Calculated properties

Task: estimate the RPBE result for diffusion of the interstitial H along the coincidence interface of Si-terminated CoSi2(111) with Ru(0001) (7:13 lattice match, 5.2° rotation, strains of 2% and 2% in Ru) (remark: the same calculation in r2SCAN missed its lab check; an idealized interface).
Answer: segregation energy from the same defect in bulk CoSi2 (negative if bound) -0.74 eV